DFT (r2SCAN) gives the Ru(0001)/Ti(0001) coincidence interface with a solute Si atom (1.01 nm² of interface per solute atom, supercell with 16:13 surface cells, rotation angle 13.9°, in-plane strains in Ti of 2.2% and 2.2%) (remark: not checked against measurements; an idealized interface, with no sites tried inside the Ti; a lower structure may exist; the conductor would break within itself first) a surface segregation energy, substitutional solute in bulk Ru to the Ru fracture surface, negative if bound of -1.22 eV.